Calculated properties

Task: estimate the r²SCAN+U+rVV10 result for CsCrSnCl6 (P312).
Answer: conduction-band effective mass 23.00 m0

Q: What does r²SCAN+U give for clinopyroxene cobalt metagermanate?
A: The conduction-band effective mass is 0.36 m0.

Task: estimate the r²SCAN+U result for Fe1 Li4 Ni1 O6 (C2).
Answer: conduction-band effective mass 2.90 m0

Q: What does r²SCAN give for Cs1 F4 Hg1 (C2/c)?
A: The conduction-band effective mass is 6.10 m0.

Q: What does r²SCAN+rVV10 give for Hg4 Mn1 Te5 (I-4)?
A: The conduction-band effective mass is 0.05 m0.

Q: What does r²SCAN+U give for Ba2 Cr1 O4 (P2_1/c)?
A: The conduction-band effective mass is 1.70 m0.

Task: estimate the r²SCAN+U result for BaLaCoO4 (P212121).
Answer: conduction-band effective mass 19.00 m0

Task: estimate the r²SCAN+rVV10 result for Br3 Cd1 Cl1 Tl2 (Immm).
Answer: conduction-band effective mass 0.35 m0